Calculated properties

yttrium aluminum oxide YAl3O6 (space group R3), ε = +2.25% along [0001], all other strain components zero by GGA-PBEsol → static εr 14.3